Computed values

Crystal; Space group; System; Functional; Remark; Result
UAu2Al2(110); Cmme; d_slab = 8.5 Å; PBEsol; not the ground state; "density of states within about 0.2 eV of the Fermi level 1.926 states/eV per atom; spin polarisation near the Fermi level 66.11 %"
Rb2CaBr4(100); C2/m; d_slab = 12.2 Å; PBEsol; -; ionization potential 5.9 eV
SC16 GaAs; Pa-3; Cd substituting for Ga, 1 in 16; r²SCAN; -; substitution energy 0.7 eV
Nb3Te; Pm-3n; selenium substitutional on tellurium (Se_Te), 12.5% Se doping; r²SCAN; -; density of states within about 0.4 eV of the Fermi level 0.492 states/eV per atom
HgBa2CuO4; P4/mmm; neutral antisite mercury on the barium sublattice (Hg_Ba), relative to the pure elements, supercell of 32 atoms; vdW-DF-cx; doubtful: it includes the strain energy of another functional's geometry; formation energy 6.4 eV
VCo4Al5(110); P4/mmm; d_slab = 7.9 Å; r²SCAN; -; density of states within about 0.2 eV of the Fermi level 0.634 states/eV per atom
Cs2GeBr6; Fm-3m; (110) surface, 3.8 Å film; HSE03; -; theoretical smallest direct gap 2.514 eV
La4PdAg3; P4/mmm; Zn substituting for Pd, 1 in 4; HSE06; -; density of states within about 0.4 eV of the Fermi level 0.711 states/eV per atom
In3S4; I4_1/amd; cadmium substitutional on indium (Cd_In) (6-fold site), on 1 of 12 sublattice sites; SCAN+rVV10; doubtful: it includes the strain energy of another functional's geometry; substitution energy -0.7 eV
Sc2InAl2N5; Imm2; -; MACE-MPA-0 (machine-learned potential); without LO-TO splitting; highest zone-center phonon 636 cm-1
Ta4WRu3; I4/mmm; niobium substitutional on tantalum (Nb_Ta), on 1 of 16 sublattice sites; SCAN+rVV10; doubtful: it includes the strain energy of another functional's geometry; substitution energy 0.2 eV
YbMgGe; Pnma; neutral ytterbium vacancy (V_Yb), relative to the pure elements, supercell of 24 atoms; MS-PBEl; doubtful: it includes the strain energy of another functional's geometry; formation energy 2.8 eV
KYSiSe2S2; P2_1; -; HSE06; -; theoretical band gap 3.5 eV
CdZnO2(010); Pna2_1; d_slab = 6.9 Å; HSE06; -; theoretical band gap 2.3 eV
Cu2ZnSiSe2Te2; Fmm2; -; BEEF-vdW; -; volume 25 Å³/atom
Cd3Zn3S2TeSe3; Pm; -; r²SCAN; -; "density 5.233 g/cm³; mean distance to the nearest neighbour 2.467 Å; lattice constant a 7.204 Å; lattice constant b 4.150 Å; lattice constant c 10.21 Å; β of the conventional cell 90.22 °"
Ti5Se4; I4/m; tellurium substitutional on selenium (Te_Se), on 1 of 12 sublattice sites; r2SCAN+SOC; -; density of states within about 0.4 eV of the Fermi level 0.752 states/eV per atom
Hf5S6Se4; C2/m; -; r2SCAN+D3(BJ); -; hole mass (harmonic mean over directions) 0.325 m_e
TiW2; Fd-3m; neutral antisite titanium on the tungsten sublattice (Ti_W), Ti-rich limit, 24-atom supercell; r²SCAN; -; formation energy 0.1 eV
Ti4Nb3WCu4; I4mm; -; PET-OMat-S (machine-learned potential); -; "transverse speed of sound in a polycrystal 2.334 km/s; elastic Debye temperature 313.9 K"
SrCa5Zn4; P4/mmm; (110) surface, 5.2 Å film; r²SCAN; -; work function 2.9 eV
ZrBrCl; R3m; free-standing 2D crystal, N = 4 layers; N12-SX; -; theoretical band gap 0.3 eV
Ti3VAl2N2; P3m1; (11-20) surface, 7.3 Å film; r²SCAN; -; surface energy 2.4 J/m2
NaOsO3; Pnma; (100) surface, 10.7 Å film; PBEsol; -; surface energy 1.2 J/m2